First-principles data

Formula  Case  Theory  Remark  E_TS − E(separated reactants) [eV]  Surface reaction barrier starting from the adsorbed state [eV]
amorphous SiO₂ film surface with an areal OH density of 4.1/nm²  reaction O-[C4H12NSi]* + MoF6 → O-MoF5* + [C4H12NSi]F at a full inhibitor layer of bis(dimethylamino)dimethylsilane (bound by SiMe2(NMe2)2 + H* → SiC4H12N* + C2H7N; 2.1 per nm²), less one molecule per cell,, 1.45 nm² periodic slab model  HSE06-D3(BJ)//r2SCAN+rVV10  not checked against measurements; its electronic state is in doubt; one patch of a glass that a learned potential made; the reference layer relaxed to a lower form; the slab has a lower form  1.76  2.15